Compound  System  Method  Remark  Ligand-uptake reaction energy [eV]
CuCl2(001)  reaction Cu(SCH3)* + Cl* + CH3SH(g) → Cu(SCH3)2* + HCl(g) at a top Cu atom (originally bonded to 4 Cl), 1.67 nm² cell  HSE06-D3(BJ)//r²SCAN+rVV10  not checked against measurements; a lower magnetic state may exist  -0.20
ScF3(100) (6-fold coordinated site)  reaction Sc(OCH3)* + F* + Si(CH3)3(OCH3)(g) → Sc(OCH3)2* + SiF(CH3)3(g) at a top Sc atom (originally bonded to 6 F), A = 1.62 nm² per surface cell  r²SCAN+rVV10  not checked against measurements  -0.05
SnF4(001) facet  reaction Sn* + F* + Hdmae(g) → Sn(dmae)* + HF(g) (dmae = 2-dimethylaminoethoxide) at a top Sn atom (originally bonded to 6 F), A = 1.65 nm² per surface cell  RPBE//r²SCAN+rVV10  not checked against measurements  -0.41
a-HfF4  reaction HfH3* + F* + H2(g) → HfH4* + HF(g) at a top Hf atom (originally bonded to 6 F), A = 1.39 nm² per surface cell  RPBE//r²SCAN+rVV10  not checked against measurements; includes a rearrangement of the surface; one site of one small amorphous model  2.10
anatase TiO2(101) after fluorination to 10.3 F nm⁻²  reaction Ti(NMe2)* + F* + HNMe2(g) → Ti(NMe2)2* + HF(g) at a top Ti atom (originally bonded to 4 O and 2 F), A = 1.16 nm² per surface cell  rev-vdW-DF2//r²SCAN+rVV10  not checked against measurements; a state may be metastable  1.14
HfF4(-111) facet  reaction Hf(NMe2)* + F* + HNMe2(g) → Hf(NMe2)2* + HF(g) at a top Hf atom (originally bonded to 6 F), A = 1.78 nm² per surface cell  RPBE//r²SCAN+rVV10  not checked against measurements; a state may be metastable  1.31
fluorinated monoclinic HfO2(-111), with 18.3 F per nm²  reaction Hf* + F* + Hhfac(g) → Hf(hfac)* + HF(g) at a top Hf atom (originally bonded to 6 F; already out on the surface, 6.3 Å from its lattice site), in a rebuilt form of the surface, 1.31 nm² cell  HSE06-D3(BJ)//r²SCAN+rVV10  not checked against measurements; the surface has many rebuilt forms, and lower ones may exist; the surface is metastable, as it has a lower form  -0.32
ZnF2(101) facet  reaction Zn* + F* + Sn(acac)2(g) → Zn(acac)* + SnF(acac)(g) at a top Zn atom (originally bonded to 5 F), A = 1.32 nm² per surface cell  HSE06-D3(BJ)//r²SCAN+rVV10  not checked against measurements  -0.71
CoCl2(10-14) plus one CoCl2 unit  reaction Co* + Cl* + C2H6(g) → Co(C2H5)* + HCl(g) at the added Co atom (originally bonded to 4 Cl), A = 1.49 nm² per surface cell  HSE06-D3(BJ)//r²SCAN+rVV10  not checked against measurements; another spin state is close in energy  2.43
fivefold site of GaF3(01-12)  reaction GaH2* + F* + H2(g) → GaH3* + HF(g) at a top Ga atom (originally bonded to 5 F), A = 2.01 nm² per surface cell  ωB97M-V//r²SCAN+rVV10  not checked against measurements; a state may be metastable  1.34
β-ZrF4(100) with one added ZrF4 unit  reaction Zr* + F* + SiBr4(g) → ZrBr* + SiFBr3(g) at the added Zr atom (originally bonded to 6 F), 1.54 nm² cell  RPBE//r²SCAN+rVV10  not checked against measurements  -0.06
NiF2(110) facet  reaction Ni(NMe2)* + F* + HNMe2(g) → Ni(NMe2)2* + HF(g) at a top Ni atom (originally bonded to 5 F), A = 1.20 nm² per surface cell  RPBE//r²SCAN+rVV10  not checked against measurements; its electronic state is in doubt  1.31
BaF2(111) facet  reaction Ba(CH3)* + F* + CH4(g) → Ba(CH3)2* + HF(g) at a top Ba atom (originally bonded to 7 F), A = 1.48 nm² per surface cell  HSE06-D3(BJ)//r²SCAN+rVV10  not checked against measurements  3.04
F-terminated bixbyite In2O3(111) (3.4 F nm⁻²)  reaction In* + F* + H2O(g) → In(OH)* + HF(g) at a top In atom (originally bonded to 3 O and 3 F), A = 1.78 nm² per surface cell  HSE06-D3(BJ)//r²SCAN+rVV10  not checked against measurements  0.09
NiCl2(10-14) with one added NiCl2 unit  reaction Ni* + Cl* + H(Me2amd)(g) → Ni(Me2amd)* + HCl(g) (Me2amd = N,N'-dimethylacetamidinate) at the added Ni atom (originally bonded to 4 Cl), 1.44 nm² cell  ωB97M-V//r²SCAN+rVV10  not checked against measurements  -0.76
adsorbate-free β-Ga2O3(010)  reaction Ga(hfac)* + Hhfac(g) → Ga(hfac)2* + H* (on O) at a top Ga atom (originally bonded to 3 O), A = 1.37 nm² per surface cell  rev-vdW-DF2//r²SCAN+rVV10  not checked against measurements; a state may be metastable; crowded by its periodic images; the surface is metastable, as it has a lower form  -2.05